Computed values

| Compound | Space group | Functional | Bulk elastic modulus [GPa] |
|---|---|---|---|
| monoclinic ZnHg3S2Te2 | Cm | Stillinger-Weber (force field) | 61 |
| rhombohedral TaNa2AsO6 | R-3 | MACE-MPA-0 (machine-learned potential) | 150 |
| orthorhombic Zr2Hf2CN3 | Cmmm | PET-OMAD-S (machine-learned potential) | 241 |
| 3R-MoSeS | - | PBE+D3(BJ) | 60 |